Calculated properties

When the As–vacancy pair (E center) in Ge (at the measured lattice, charge -2, spin 1/2, about Cs symmetry, nucleus: Ge with 4 Ge at 2.45 to 2.46 Å, 4.28 Å from the atom with the most spin, mean of 2 alike) is calculated with DD-PBE0 on HSE06 geometries (remark: probably depends on the cell's size; sensitive to the k-mesh; the isotropic part lacks core polarization), the ⁷³Ge Fermi contact hyperfine interaction is -4.00 MHz and the ⁷³Ge anisotropic hf coupling A_aniso (A∥ = A_iso + 2A_aniso) is -1.17 MHz.
We ran r²SCAN on HSE06 geometries on W at the Ge position in rutile GeO₂ (space group No. 136) (charge +1, spin 1/2, about D2h symmetry, nucleus: Ge with 6 O at 1.85 to 1.92 Å, 2.95 Å from the atom with the most spin, mean of 2 alike) (remark: the isotropic part lacks core polarization) and found that its ⁷³Ge Fermi contact hyperfine interaction is -76.2 MHz and its ⁷³Ge anisotropic hf coupling A_aniso (A∥ = A_iso + 2A_aniso) is -0.92 MHz.